Calculated properties

PBEsol predicts that Zr2Nb2AlGa in P4/nmm (2/2 superlattice) has a ΔEf of -0.4 eV per atom.
MACE-MPA-0 (machine-learned potential) gives Mn6O in P-31m a K0 of 67 GPa.
PBEsol gives MnFeCoGa in I-4m2 (3/3 superlattice) (remark: doubtful) a cell volume per atom of 11 Å³/atom.
LDA predicts that a two-dimensional structure of CaMgSbI (bilayer, 180° twist, I on top of I) has an E_vac − E_CBM of 3.9 eV.
LDA gives ZrNb2MoS8 in Cm a calculated bandgap of 0.0 eV.
r2SCAN predicts that Ta5V5Ru2 in Pmma (2/2 superlattice) has an average nearest-neighbor distance around Ta (CN = 8) of 2.755 Å.
LDA (VWN) predicts that a sheet of CrSCl has a calculated bandgap of 1.1 eV.
r2SCAN+rVV10 gives a two-dimensional structure of SnGeTe2 (untwisted bilayer, Sn over deeper-lying Te) a cell length a of 4.171 Å, a ⟨dNN⟩ of 2.864 Å, a z_max − z_min of the atomic positions of 13.35 Å and an interlayer separation d (center to center) of 7.974 Å.
optB88-vdW gives Zr8Co2IrPt in P422 (1/1 superlattice) an electronic DOS in a window of about ±0.4 eV centered on the Fermi energy of 1.233 states/eV per atom.
rMS-RPBEl gives a two-dimensional structure of Ni3GaTe2 (bilayer, 180° twist, Te on top of Ni) a workfunction of 4.2 eV.
PBEsol gives NiAs-type AlAs in P63/mmc an electronic DOS in a window of about ±0.4 eV centered on the Fermi energy of 0.240 states/eV per atom.
HSE06 gives CdTiGa2 in P4/mmm a ΔEf of -0.2 eV per atom.